DFT results

1. Ga2ZnNi3 (P6/mmm, no. 191), (20-21) face, no spin: r2SCAN work function 4.54 eV
2. Pd2MnBa2 (P-3m1, no. 164), (0001) face: r²SCAN+rVV10 work function 2.59 eV
3. ZnZrGe (Pnma, no. 62), (012) face: r2SCAN work function 4.21 eV
4. Au2Pt2Ti3C2 (R-3m, no. 166), (0001) face: r2SCAN work function 5.12 eV
5. IrMgBa (P4/nmm, no. 129), (001) face: r2SCAN work function 2.00 eV
6. Sc2CoGa (Fm-3m), (311) surface: r2SCAN work function 3.59 eV
7. Al3CoTi2 (P4/mmm, no. 123), (110) face: r2SCAN work function 4.29 eV
8. Nb4ScGe3 (I4/mcm, no. 140), (101) face: r2SCAN work function 3.86 eV
9. TlHf2S4 (P21/m), (001) surface: r2SCAN work function 2.93 eV
10. CuZrSi (Pnma, no. 62), (100) face: r2SCAN work function 3.79 eV
11. Ru7Ti4As6 (Im-3m, no. 229), (211) face: r2SCAN work function 4.35 eV
12. Mg2Ti18Al4C15 (C2/m), (001) surface: r2SCAN work function 4.23 eV
13. InHf5Sb3 (P63/mcm, no. 193), (11-20) face: r2SCAN work function 3.77 eV
14. Rh2InGa (Fm-3m), (221) surface: r2SCAN work function 4.59 eV
15. Sc3LaO5 (Cmcm, no. 63), (001) face: r2SCAN work function 3.23 eV
16. Ir3Ge7 (Im-3m, no. 229), (321) face: r2SCAN work function 4.63 eV
17. V2W2IrPt3 (I-4m2), (114) surface: r2SCAN work function 5.18 eV
18. PrNiRhAs2 (P4/nmm), (102) surface: r2SCAN work function 3.95 eV
19. Pd4LaBaSi4 (P4/mmm, no. 123), (103) face: r2SCAN work function 3.64 eV
20. Al2Ru2Si (I4/mmm, no. 139), (107) face: r2SCAN work function 4.45 eV
21. Pt2NiZr3 (Cmcm, no. 63), (100) face, no spin: r2SCAN work function 3.91 eV
22. GaY4NaS4 (I4/m, no. 87), (001) face: PBEsol work function 3.25 eV
23. IrOs3Y2 (R-3m, no. 166), (01-12) face: r2SCAN work function 3.90 eV
24. Ti6Ta3Au4C6 (R-3m), (0001) surface: r2SCAN work function 3.87 eV
25. TiHf2Te2 (I4/mmm, no. 139), (001) face: r²SCAN+D4 work function 3.91 eV
26. Pd5Pb3 (P2/c), (30-1) surface: r2SCAN work function 4.38 eV
27. Al2Ni8Si (I4/mmm, no. 139), (116) face, no spin: r2SCAN work function 4.97 eV
28. Hf2V3N5 (C2/m), (30-1) surface: r2SCAN work function 2.76 eV
29. PaAs (Fm-3m), (100) surface: r2SCAN work function 3.18 eV
30. NiFeSb6 (Pn-3, no. 201), (301) face, no spin: r2SCAN work function 4.57 eV
31. PtZn3 (I4/mmm), (116) surface: r2SCAN work function 4.49 eV
32. CsCl-type LaZn (Pm-3m), (321) surface: r2SCAN work function 2.93 eV